TaTiGe [I4/mmm] by LDA → density of states within about 0.4 eV of the Fermi level 0.638 states/eV per atom
Mo3Nb5(110) surface [P4/mmm], 4.5 Å film by HSE06 (remark: doubtful: it includes the strain energy of another functional's geometry) → surface energy 2.74 J/m2
Zr2ScAs [Cmcm], As-site P (P_As), 1 in 6 by PBEsol → substitution energy -0.45 eV
Co2WNb3 [P4/mmm] by optB88-vdW → density of states within about 0.4 eV of the Fermi level 0.974 states/eV per atom